Task: estimate the DFT-PBEsol result for Bi2CoO6Ru (C2/m).
Answer: N(E) within ~0.2 eV of EF 0.546 states/eV per atom, spin polarization ratio near the Fermi energy 0.44 % and maximum atom-resolved spin moment 0.655 Bohr magnetons

Task: estimate the TPSS result for BN4ScY2 (I-4m2).
Answer: N(E) within ~0.2 eV of EF 0.058 states/eV per atom

Q: What does HSE06+D3(BJ) give for Pd3SeS5 (R3) (+2% biaxial strain in the (0001) plane, other dimensions held)?
A: The N(E) within ~0.2 eV of EF is 0.184 states/eV per atom.

Task: estimate the MS-PBEl result for Ca3O6Ta (C2/m) (biaxially strained by +3% in the (100) plane).
Answer: N(E) within ~0.2 eV of EF 0.873 states/eV per atom

Task: estimate the MS-PBEl result for OP3Zr4 (Cmmm) (+1.2% [001]/[010] shear strain).
Answer: N(E) within ~0.2 eV of EF 0.519 states/eV per atom, ΔE vs. the undeformed cell 0.375 meV atom⁻¹ and shear component of the stress tensor 0.584 GPa

Task: estimate the DFT-r2SCAN result for V4W (I4/m).
Answer: N(E) within ~0.2 eV of EF 1.327 states/eV per atom

Task: estimate the DFT-r2SCAN result for Ba3Ni2O5 (Cmmm).
Answer: N(E) within ~0.2 eV of EF 0.338 states/eV per atom, spin polarization ratio near the Fermi energy -56.58 % and maximum atom-resolved spin moment 0.458 Bohr magnetons

Q: What does HISS give for W3Au (Pm-3n) (+1.6% uniaxial strain along [111], other dimensions held) (remark: doubtful)?
A: The N(E) within ~0.2 eV of EF is 0.577 states/eV per atom.

Q: What does v2-sregTM give for Fe7Ni2Rh (P3m1) (remark: doubtful)?
A: The N(E) within ~0.2 eV of EF is 1.065 states/eV per atom, the spin polarization ratio near the Fermi energy is -12.89 % and the maximum atom-resolved spin moment is 2.528 Bohr magnetons.

Q: What does MVS give for CdPd (Pm-3m)?
A: The N(E) within ~0.2 eV of EF is 0.383 states/eV per atom.

Task: estimate the DFT-HSE06 result for Mo2N (dimolybdenum nitride) (P42/mnm).
Answer: N(E) within ~0.2 eV of EF 0.496 states/eV per atom

Q: What does DFT-r2SCAN give for Zr2VW3 (P4/mmm)?
A: The N(E) within ~0.2 eV of EF is 1.294 states/eV per atom.

Q: What does DFT (LDA) give for CoGePdSi3 (R3m) (in the CoNiGeSi3 lattice)?
A: The N(E) within ~0.2 eV of EF is 0.156 states/eV per atom.

Task: estimate the DFT-PBEsol result for CoCu5Ni2 (C2/m).
Answer: N(E) within ~0.2 eV of EF 0.998 states/eV per atom, spin polarization ratio near the Fermi energy -63.99 % and maximum atom-resolved spin moment 1.611 Bohr magnetons

Q: What does DFT-HSE06 give for AuRhTa (I4mm)?
A: The N(E) within ~0.2 eV of EF is 0.411 states/eV per atom and the ⟨vF⟩ is 4.759 10⁵ m/s.

Q: What does PBEsol+SOC give for YRu2Zn3 (P6/mmm)?
A: The N(E) within ~0.2 eV of EF is 0.751 states/eV per atom.